When C<sub>12</sub>H<sub>13</sub>CsO<sub>9</sub> (P-1, triclinic) is calculated with r2SCAN+rVV10, the H–O nearest-neighbor distance is 0.97 angstrom, the H–C nearest-neighbor distance is 1.08 angstrom, the C–O nearest-neighbor distance is 1.22 angstrom and the Cs–O nearest-neighbor distance is 2.90 angstrom.
When triclinic Gd6RuCl10 (P-1, triclinic) is calculated with r2SCAN+rVV10, the ΔE to next VB (same spin) is 0.61 eV.
When PaVO<sub>4</sub>F (C2/m, monoclinic) is calculated with DFT-HSE06, the maximum absolute local magnetic moment on V (atomic-sphere integration) is 0.69 μB.
When La<sub>2</sub>MgRh<sub>4</sub>Ga<sub>3</sub> (P-4m2, tetragonal) is calculated with DFT-r2SCAN, the volume-normalized absorption cross section of a small nanosphere in water (400–700 nm) is 15 μm²/μm³ and the volume-normalized absorption cross section of a small nanosphere in water (700–1350 nm) is 5.2 μm²/μm³.
When K<sub>3</sub>Na<sub>2</sub>ZnF<sub>9</sub> (P-3m1, trigonal) is calculated with DFT-HSE06, the calculated band gap is 0.0 eV.
When Re<sub>3</sub>IBr<sub>8</sub> (Cm, monoclinic) is calculated with r2SCAN+rVV10, the average volume per atom is 31 Å3/atom.
We ran DFT-r2SCAN on CaY<sub>2</sub>ScCo (P4/mmm, tetragonal) and found that its number of electrons in occupied 4d states per Y atom is 2.2, its E<sub>F</sub>-referenced center of mass of the occupied Y 4d partial DOS is -1.47 eV, its number of electrons in occupied 3d states per Sc atom is 1.7, its E<sub>F</sub>-referenced center of mass of the occupied Sc 3d partial DOS is -1.53 eV, its number of electrons in occupied 3d states per Co atom is 8.0 and its E<sub>F</sub>-referenced center of mass of the occupied Co 3d partial DOS is -2.05 eV.
When BaNd<sub>2</sub>ZnO<sub>5</sub> (I4/mcm, tetragonal) is calculated with DFT-r2SCAN, the second-order elastic constant C<sub>11</sub> is 211 GPa, the second-order elastic constant C<sub>12</sub> is 95.1 GPa, the second-order elastic constant C<sub>13</sub> is 76.8 GPa, the second-order elastic constant C<sub>33</sub> is 237 GPa, the second-order elastic constant C<sub>44</sub> is 68.4 GPa and the second-order elastic constant C<sub>66</sub> is 71.8 GPa.